Relaxed structures from a DFT study of Ta on Si's site at the perfect screw dislocation in Si (Fd-3m)

They can include metastable forms and reference structures, such as a clean host or a free molecule. Learned potentials proposed many of the starting structures, and made any amorphous part.

The defect in the dipole's cell (Si575Ta, charge +1), relaxed in r2SCAN:
576
Lattice="20.3435 -18.8596 1.9249 19.8426 18.8596 -1.9245 0 0 15.3992" pbc="T T T"
Si 28.892 9.818 -0.948
Si 13.284 8.965 -0.69
Si 26.658 9.08 -0.723
Si 13.281 6.609 -0.623
Si 15.502 9.776 -0.553
Si 24.411 13.012 -0.572
Si 17.765 5.877 -0.454
Si 24.437 5.925 -0.512
Si 19.973 9.041 -0.488
Si 22.194 9.847 -0.527
Si 15.5 12.135 -0.528
Si 22.188 12.205 -0.483
Si 24.465 3.57 -0.363
Si 19.983 6.684 -0.439
Si 17.718 12.937 -0.45
Si 22.248 2.761 -0.283
Si 17.798 3.523 -0.31
Si 17.696 15.293 -0.328
Si 19.908 16.106 -0.301
Si 19.846 18.458 -0.062
Si 15.738 0.365 -0.023
Si 39.052 0.387 -0.006
Si 13.572 -0.451 0.052
Si 26.637 -0.416 0.051
Si 5.595 0.441 0.076
Si 32.038 2.821 0.177
Si 34.39 3.484 0.282
Si 24.633 -3.523 0.408
Si 13.506 -2.809 0.361
Si 28.766 0.416 0.381
Si 5.486 2.786 0.353
Si 11.32 -3.697 0.644
Si 26.854 -2.733 0.557
Si 7.719 3.508 0.606
Si 11.308 -6.016 0.719
Si 7.712 5.882 0.702
Si 29.141 -6.674 0.841
Si 29.975 6.74 0.931
Si 9.057 -6.681 1.042
Si 9.926 9.015 0.971
Si 30.007 9.084 0.954
Si 9.927 6.651 1.051
Si 31.355 -5.903 1.181
Si 27.742 6.009 1.201
Si 12.162 9.76 1.19
Si 31.341 -3.526 1.271
Si 14.412 5.845 1.35
Si 25.544 9.854 1.25
Si 25.544 12.218 1.304
Si 6.763 -2.662 1.377
Si 12.209 2.679 1.352
Si 27.644 3.692 1.363
Si 16.634 6.647 1.445
Si 23.322 6.709 1.423
Si 16.626 9.003 1.388
Si 23.318 9.066 1.382
Si 18.846 9.808 1.435
Si 14.37 12.934 1.372
Si 4.544 -3.484 1.497
Si 33.556 -2.753 1.486
Si 14.43 3.487 1.498
Si 21.104 5.903 1.494
Si 18.837 12.164 1.47
Si 21.055 12.969 1.464
Si 10.287 -0.547 1.603
Si 18.922 2.736 1.649
Si 25.496 2.774 1.6
Si 21.135 3.547 1.633
Si 21.027 15.323 1.596
Si 33.429 -0.387 1.735
Si 23.319 -0.395 1.942
Si 2.193 0.417 1.896
Si 12.407 0.355 1.886
Si 18.991 0.386 1.915
Si 25.481 0.413 1.881
Si 35.67 0.376 1.871
Si 16.784 -0.43 1.961
Si 6.677 -0.337 2.023
Si 19.15 -16.121 2.164
Si 21.363 -15.307 2.192
Si 21.272 -3.547 2.217
Si 16.834 -2.783 2.19
Si 35.566 2.722 2.174
Si 21.346 -12.953 2.325
Si 19.086 -6.702 2.34
Si 14.62 -3.585 2.292
Si 23.482 -2.737 2.268
Si 4.359 3.573 2.279
Si 16.883 -12.217 2.36
Si 23.565 -12.151 2.404
Si 16.875 -9.86 2.42
Si 23.564 -9.794 2.439
Si 19.097 -9.058 2.378
Si 14.634 -5.939 2.421
Si 21.304 -5.9 2.352
Si 14.659 -13.025 2.455
Si 25.786 -6.636 2.519
Si 10.155 -2.77 2.512
Si 31.114 3.496 2.464
Si 12.414 -9.08 2.627
Si 25.784 -8.99 2.579
Si 12.417 -6.733 2.632
Si 28.034 -3.509 2.598
Si 28.024 -5.875 2.708
Si 8.817 2.868 2.653
Si 31.146 5.85 2.719
Si 28.779 0.544 2.874
Si 8.711 0.563 2.929
Si 28.879 9.857 2.932
Si 7.934 -5.865 3.038
Si 11.062 5.849 3.045
Si 32.506 -6.748 3.102
Si 28.902 2.859 3.125
Si 7.946 -3.495 3.153
Si 30.242 -2.78 3.224
Si 11.066 3.483 3.185
Si 13.287 6.635 3.233
Si 26.645 6.727 3.186
Si 13.279 8.997 3.165
Si 26.655 9.085 3.16
Si 15.503 9.787 3.292
Si 22.192 9.839 3.321
Si 15.493 12.147 3.311
Si 24.407 13.001 3.268
Si 34.695 -3.56 3.407
Si 17.759 5.87 3.394
Si 24.427 5.934 3.353
Si 19.978 6.678 3.409
Si 19.971 9.035 3.359
Si 22.186 12.197 3.363
Si 17.713 12.945 3.398
Si 36.914 -2.774 3.529
Si 3.394 -2.718 3.477
Si 15.571 2.699 3.481
Si 17.788 3.514 3.538
Si 24.421 3.581 3.517
Si 17.688 15.303 3.519
Si 22.224 2.763 3.596
Si 19.901 16.11 3.55
Si 36.859 -0.419 3.746
Si 3.241 -0.377 3.81
Si 26.747 -0.359 3.753
Si 15.609 0.357 3.836
Si 32.483 0.369 3.815
Si 39.07 0.389 3.81
Si 19.828 18.461 3.806
Si 13.383 -0.456 3.934
Si 20.095 -0.406 3.873
Si 5.407 0.436 3.893
Si 22.283 0.412 3.854
Si 22.491 -16.094 4.089
Si 17.973 -15.342 4.091
Si 17.949 -3.571 4.131
Si 20.159 -2.758 4.113
Si 13.492 -2.8 4.211
Si 30.383 -0.564 4.151
Si 5.475 2.794 4.202
Si 34.498 3.491 4.202
Si 18 -12.989 4.263
Si 24.687 -12.934 4.331
Si 20.223 -12.183 4.258
Si 20.218 -9.826 4.305
Si 22.441 -9.023 4.35
Si 15.754 -6.725 4.333
Si 22.434 -6.665 4.302
Si 17.972 -5.925 4.258
Si 24.628 -3.499 4.254
Si 32.274 2.694 4.309
Si 13.532 -12.237 4.425
Si 15.756 -9.082 4.361
Si 24.656 -5.86 4.4
Si 26.848 -2.684 4.378
Si 26.91 -12.154 4.505
Si 13.538 -9.885 4.501
Si 26.91 -9.8 4.52
Si 11.259 -3.52 4.46
Si 7.66 3.684 4.492
Si 11.265 -5.894 4.559
Si 7.671 6.002 4.568
Si 29.146 -6.693 4.696
Si 30.013 6.663 4.708
Si 29.14 -9.05 4.768
Si 9.931 9.021 4.823
Si 30.02 9.025 4.778
Si 9.045 -6.645 4.916
Si 9.924 6.663 4.896
Si 31.398 -6.028 5.016
Si 31.409 -3.709 5.087
Si 27.802 5.889 5.052
Si 12.159 9.772 5.068
Si 25.526 9.879 5.104
Si 6.772 -2.696 5.198
Si 12.222 2.65 5.232
Si 27.802 3.516 5.168
Si 14.413 5.833 5.198
Si 16.626 9.006 5.235
Si 23.309 9.071 5.238
Si 25.528 12.233 5.161
Si 14.382 12.908 5.238
Si 4.55 -3.502 5.335
Si 21.095 5.908 5.348
Si 16.635 6.645 5.295
Si 23.31 6.714 5.281
Si 18.849 9.808 5.283
Si 18.84 12.166 5.315
Si 21.061 12.973 5.311
Si 33.592 -2.809 5.352
Si 25.576 2.782 5.421
Si 14.443 3.471 5.355
Si 21.035 15.331 5.44
Si 8.692 0.531 5.45
Si 18.906 2.737 5.504
Si 21.114 3.554 5.497
Si 33.664 -0.45 5.638
Si 6.572 -0.372 5.728
Si 18.967 0.385 5.745
Si 25.677 0.437 5.693
Si 35.828 0.361 5.738
Si 16.778 -0.434 5.766
Si 23.455 -0.38 5.781
Si 2.193 0.415 5.791
Si 12.305 0.325 5.881
Si 19.13 -16.121 5.981
Si 21.354 -15.315 6.023
Si 16.825 -2.784 6.031
Si 14.614 -3.592 6.137
Si 21.285 -3.534 6.071
Si 23.501 -2.722 6.125
Si 35.668 2.701 6.055
Si 4.353 3.571 6.127
Si 21.35 -12.96 6.17
Si 16.879 -12.211 6.213
Si 19.098 -9.051 6.23
Si 19.091 -6.695 6.193
Si 21.311 -5.89 6.204
Si 14.658 -13.014 6.309
Si 23.571 -12.159 6.252
Si 16.877 -9.854 6.271
Si 23.564 -9.803 6.288
Si 14.631 -5.946 6.261
Si 12.407 -9.084 6.445
Si 25.791 -9.022 6.422
Si 12.408 -6.727 6.434
Si 25.784 -6.66 6.361
Si 28.006 -3.512 6.415
Si 8.824 2.754 6.359
Si 31.123 3.482 6.392
Si 28.009 -5.878 6.549
Si 10.164 -2.879 6.507
Si 31.142 5.848 6.56
Si 30.364 -0.59 6.664
Si 10.269 -0.574 6.782
Si 28.893 9.817 6.759
Si 7.914 -5.852 6.907
Si 30.255 -2.897 6.931
Si 11.044 5.844 6.888
Si 32.503 -6.733 7.001
Si 7.915 -3.489 7.039
Si 11.032 3.477 7.007
Si 26.653 6.73 6.976
Si 13.285 8.963 7.01
Si 26.658 9.079 6.978
Si 28.932 2.761 7.1
Si 13.281 6.608 7.078
Si 15.504 9.773 7.147
Si 24.409 13.013 7.13
Si 17.766 5.88 7.249
Si 24.442 5.927 7.19
Si 19.973 9.042 7.215
Si 22.194 9.847 7.179
Si 15.502 12.131 7.171
Si 22.186 12.206 7.219
Si 34.713 -3.601 7.271
Si 3.411 -2.719 7.319
Si 15.591 2.708 7.347
Si 24.465 3.573 7.345
Si 19.985 6.685 7.267
Si 17.72 12.934 7.25
Si 36.92 -2.786 7.393
Si 22.251 2.766 7.432
Si 17.803 3.525 7.403
Si 17.699 15.289 7.373
Si 19.91 16.104 7.399
Si 32.409 0.308 7.52
Si 36.88 -0.436 7.65
Si 19.85 18.456 7.639
Si 3.368 -0.375 7.669
Si 20.082 -0.403 7.698
Si 26.669 -0.376 7.728
Si 15.738 0.365 7.681
Si 22.288 0.412 7.656
Si 39.067 0.385 7.687
Si 13.573 -0.45 7.754
Si 5.595 0.439 7.775
Si 22.481 -16.091 7.937
Si 18.035 -15.338 7.954
Si 17.943 -3.564 7.977
Si 20.154 -2.754 7.958
Si 28.79 0.534 7.994
Si 5.482 2.784 8.049
Si 34.539 3.471 8.047
Si 18.013 -12.985 8.108
Si 20.231 -12.18 8.103
Si 17.966 -5.92 8.107
Si 24.643 -3.509 8.104
Si 13.505 -2.809 8.062
Si 32.331 2.629 8.143
Si 24.689 -12.933 8.189
Si 20.223 -9.825 8.151
Si 15.754 -9.079 8.211
Si 22.444 -9.022 8.197
Si 15.747 -6.722 8.183
Si 22.437 -6.666 8.151
Si 24.66 -5.868 8.245
Si 26.865 -2.703 8.247
Si 13.527 -12.226 8.276
Si 13.526 -9.863 8.345
Si 11.32 -3.699 8.345
Si 7.716 3.506 8.303
Si 26.904 -12.134 8.403
Si 26.907 -9.784 8.396
Si 11.307 -6.017 8.42
Si 7.71 5.881 8.401
Si 29.143 -6.68 8.54
Si 29.144 -9.042 8.618
Si 30.026 6.668 8.56
Si 30.033 9.027 8.631
Si 9.925 9.012 8.671
Si 9.057 -6.683 8.751
Si 9.926 6.649 8.751
Si 31.358 -5.914 8.88
Si 27.775 6.012 8.884
Si 12.161 9.755 8.891
Si 25.548 9.854 8.95
Si 31.353 -3.541 8.971
Si 27.78 3.696 8.976
Si 25.545 12.218 9.006
Si 6.762 -2.665 9.083
Si 12.206 2.678 9.053
Si 14.411 5.845 9.051
Si 16.633 6.648 9.147
Si 23.333 6.705 9.128
Si 16.625 9.005 9.091
Si 23.323 9.064 9.087
Si 18.845 9.808 9.137
Si 14.378 12.909 9.085
Si 4.541 -3.483 9.198
Si 33.591 -2.831 9.197
Si 14.427 3.487 9.2
Si 21.113 5.903 9.2
Si 18.836 12.164 9.173
Si 21.053 12.97 9.166
Si 10.286 -0.547 9.303
Si 25.599 2.792 9.274
Si 21.025 15.324 9.299
Si 33.502 -0.495 9.446
Si 18.941 2.738 9.363
Si 21.163 3.548 9.355
Si 23.342 -0.383 9.635
Si 2.196 0.416 9.597
Si 12.405 0.355 9.587
Si 18.996 0.387 9.619
Si 25.509 0.431 9.565
Si 35.715 0.35 9.577
Si 16.787 -0.429 9.663
Si 6.675 -0.339 9.726
Si 19.169 -16.122 9.843
Si 21.375 -15.305 9.881
Si 21.28 -3.54 9.915
Si 16.835 -2.782 9.89
Si 35.7 2.698 9.9
Si 21.349 -12.951 10.021
Si 19.089 -6.699 10.038
Si 14.622 -3.586 9.992
Si 23.491 -2.726 9.964
Si 4.36 3.573 9.976
Si 14.666 -13.026 10.144
Si 16.887 -12.218 10.059
Si 23.567 -12.15 10.102
Si 16.879 -9.86 10.116
Si 23.566 -9.792 10.138
Si 19.1 -9.056 10.077
Si 14.634 -5.94 10.119
Si 21.308 -5.895 10.051
Si 25.789 -6.633 10.216
Si 10.154 -2.771 10.212
Si 31.23 3.459 10.239
Si 12.42 -9.086 10.32
Si 25.785 -8.988 10.277
Si 12.419 -6.738 10.33
Si 28.039 -3.506 10.285
Si 28.026 -5.873 10.403
Si 8.812 2.868 10.352
Si 31.185 5.826 10.395
Si 28.812 0.553 10.517
Si 8.709 0.562 10.63
Si 28.909 9.809 10.62
Si 7.939 -5.874 10.746
Si 11.059 5.848 10.745
Si 32.507 -6.754 10.805
Si 28.979 2.857 10.798
Si 7.948 -3.501 10.859
Si 30.247 -2.786 10.914
Si 11.061 3.482 10.884
Si 13.284 6.634 10.934
Si 26.666 6.73 10.861
Si 13.277 8.996 10.867
Si 26.669 9.084 10.857
Si 15.502 9.783 11
Si 22.192 9.839 11.021
Si 15.494 12.14 11.026
Si 24.407 13.001 10.968
Si 34.71 -3.595 11.13
Si 17.76 5.87 11.095
Si 24.455 5.927 11.055
Si 19.98 6.678 11.108
Si 19.971 9.035 11.06
Si 22.186 12.197 11.064
Si 17.713 12.942 11.104
Si 36.922 -2.788 11.237
Si 3.392 -2.717 11.18
Si 15.57 2.699 11.181
Si 17.787 3.514 11.238
Si 24.538 3.574 11.225
Si 17.689 15.298 11.23
Si 22.301 2.768 11.309
Si 19.901 16.109 11.256
Si 26.779 -0.348 11.431
Si 3.239 -0.377 11.514
Si 36.875 -0.435 11.463
Si 32.526 0.286 11.472
Si 15.609 0.357 11.536
Si 39.081 0.383 11.518
Si 19.828 18.459 11.517
Si 13.382 -0.457 11.633
Si 20.112 -0.399 11.572
Si 5.405 0.437 11.595
Si 22.306 0.416 11.553
Si 22.493 -16.094 11.786
Si 18.06 -15.342 11.802
Si 17.955 -3.566 11.83
Si 20.168 -2.752 11.811
Si 30.388 -0.564 11.817
Si 24.638 -3.491 11.949
Si 13.491 -2.802 11.91
Si 5.471 2.795 11.904
Si 34.6 3.489 11.88
Si 18.014 -12.987 11.961
Si 24.687 -12.934 12.03
Si 20.233 -12.178 11.958
Si 20.224 -9.821 12.003
Si 22.446 -9.018 12.048
Si 15.759 -6.722 12.031
Si 22.439 -6.659 12
Si 17.977 -5.921 11.957
Si 32.445 2.582 12.017
Si 13.557 -12.236 12.12
Si 15.766 -9.079 12.059
Si 24.661 -5.854 12.097
Si 26.86 -2.676 12.066
Si 26.91 -12.154 12.204
Si 13.548 -9.883 12.194
Si 26.91 -9.8 12.218
Si 11.259 -3.522 12.158
Si 7.657 3.684 12.192
Si 11.268 -5.897 12.254
Si 7.67 6.003 12.268
Si 29.144 -6.692 12.394
Si 30.061 6.6 12.422
Si 29.139 -9.05 12.466
Si 9.929 9.023 12.523
Si 30.05 8.996 12.49
Si 9.06 -6.677 12.615
Si 9.922 6.665 12.596
Si 31.397 -6.029 12.715
Si 27.815 5.921 12.748
Si 31.405 -3.711 12.785
Si 12.158 9.775 12.769
Si 25.531 9.876 12.797
Si 6.772 -2.695 12.898
Si 12.217 2.649 12.929
Si 27.955 3.557 12.875
Si 14.411 5.832 12.897
Si 16.626 9.002 12.939
Si 23.313 9.068 12.934
Si 25.531 12.23 12.858
Si 14.375 12.919 12.945
Si 4.55 -3.501 13.035
Si 21.1 5.907 13.044
Si 16.633 6.643 12.995
Si 23.318 6.71 12.972
Si 18.848 9.807 12.984
Si 18.841 12.165 13.018
Si 21.061 12.973 13.011
Si 33.589 -2.816 13.057
Si 14.437 3.47 13.051
Si 21.037 15.33 13.143
Si 8.691 0.532 13.15
Si 18.915 2.736 13.195
Si 25.691 2.768 13.174
Si 21.129 3.552 13.181
Si 33.653 -0.453 13.356
Si 6.571 -0.371 13.429
Si 18.972 0.385 13.44
Si 25.719 0.42 13.394
Si 35.818 0.364 13.44
Si 16.781 -0.433 13.463
Si 23.476 -0.37 13.481
Si 2.192 0.415 13.497
Si 12.303 0.325 13.579
Ta 30.635 3.665 13.57
Si 19.165 -16.127 13.704
Si 21.377 -15.316 13.735
Si 16.827 -2.784 13.729
Si 14.615 -3.591 13.835
Si 21.294 -3.528 13.769
Si 23.513 -2.717 13.823
Si 35.673 2.707 13.775
Si 4.356 3.572 13.835
Si 21.353 -12.961 13.872
Si 16.895 -12.207 13.914
Si 19.105 -9.047 13.929
Si 19.096 -6.691 13.891
Si 21.316 -5.885 13.903
Si 14.677 -13.017 14.001
Si 23.572 -12.158 13.953
Si 16.884 -9.85 13.969
Si 23.564 -9.802 13.987
Si 14.634 -5.946 13.959
Si 12.422 -9.081 14.139
Si 25.791 -9.022 14.121
Si 12.408 -6.724 14.131
Si 25.782 -6.661 14.06
Si 28.001 -3.512 14.111
Si 8.823 2.754 14.059
Si 28.006 -5.877 14.247
Si 10.164 -2.88 14.205
Si 30.342 -0.594 14.346
Si 31.192 5.948 14.415
Si 10.268 -0.575 14.481
Si 7.918 -5.859 14.596
Si 30.247 -2.897 14.625
Si 11.044 5.845 14.587
Si 32.499 -6.73 14.703
Si 7.917 -3.494 14.733
Si 11.032 3.477 14.706
Si 26.648 6.73 14.68
Si 34.699 -3.583 14.987
Si 3.412 -2.719 15.02
Si 15.586 2.706 15.038
Si 36.911 -2.779 15.097
Si 28.908 2.668 15.066
Si 32.34 0.408 15.158
Si 3.37 -0.375 15.371
Si 20.083 -0.403 15.395
Si 36.86 -0.428 15.357
Si 22.291 0.41 15.352
Si 22.486 -16.092 15.652
Si 18.042 -15.341 15.665
Si 17.945 -3.561 15.675
Si 20.157 -2.753 15.656
Si 18.015 -12.988 15.813
Si 20.232 -12.181 15.805
Si 17.971 -5.916 15.806
Si 24.689 -12.932 15.89
Si 20.222 -9.827 15.853
Si 15.768 -9.067 15.911
Si 22.442 -9.026 15.897
Si 15.751 -6.713 15.883
Si 22.432 -6.671 15.851
Si 24.654 -5.878 15.946
Si 13.577 -12.19 15.974
Si 13.538 -9.832 16.046
Si 26.905 -12.132 16.103
Si 26.907 -9.782 16.097
Si 29.143 -9.038 16.318
